Al₃GaLa [I4mm, tetragonal] by OFR2 → electronic density of states near the Fermi level (within about 0.2 eV) 0.482 states/eV per atom
CsCl-type AlTi by r2SCAN+rVV10 → electronic density of states near the Fermi level (within about 0.2 eV) 0.955 states/eV per atom, average electron speed at the Fermi level 3.155 10⁵ m/s
AuCaGe [P6₃/mmc, hexagonal] by vdW-DF-cx → electronic density of states near the Fermi level (within about 0.2 eV) 0.684 states/eV per atom
Sn₄ZnSeTe₄ [I4mm, tetragonal] by LDA → electronic density of states near the Fermi level (within about 0.2 eV) 0.168 states/eV per atom
AlNiCo₂ [P4/mmm, tetragonal] by LDA → electronic density of states near the Fermi level (within about 0.2 eV) 1.284 states/eV per atom, average electron speed at the Fermi level 1.905 10⁵ m/s, spin polarisation near the Fermi level -57.97 %, largest local spin magnetic moment μ_spin 1.170 Bohr magnetons
Sn₄Cr [Im3̄m, cubic] by LDA → electronic density of states near the Fermi level (within about 0.2 eV) 0.599 states/eV per atom, spin polarisation near the Fermi level 33.41 %, largest local spin magnetic moment μ_spin 2.651 Bohr magnetons
Cu₄CdO₅ [I4̄m2, tetragonal] by PBEsol → electronic density of states near the Fermi level (within about 0.2 eV) 0.994 states/eV per atom
Nb [Fddd, orthorhombic], at 9 GPa by HSE06 → electronic density of states near the Fermi level (within about 0.2 eV) 0.856 states/eV per atom, average electron speed at the Fermi level 6.705 10⁵ m/s
VTa₂ [I4/mmm, tetragonal], on the lattice of Ta2Nb by LDA (VWN) → electronic density of states near the Fermi level (within about 0.2 eV) 1.693 states/eV per atom, average electron speed at the Fermi level 3.697 10⁵ m/s
TiNbAu [P4/nmm], at 16 GPa by r2SCAN+SOC → electronic density of states near the Fermi level (within about 0.2 eV) 0.822 states/eV per atom
Zn₂AgAu [Fm3̄m, cubic], on the lattice of ScAgZn2 by rSCAN → electronic density of states near the Fermi level (within about 0.2 eV) 0.236 states/eV per atom, average electron speed at the Fermi level 14.67 10⁵ m/s
AuLaCa₂Ba [P4/mmm, tetragonal] by MS-B86bl → electronic density of states near the Fermi level (within about 0.2 eV) 1.046 states/eV per atom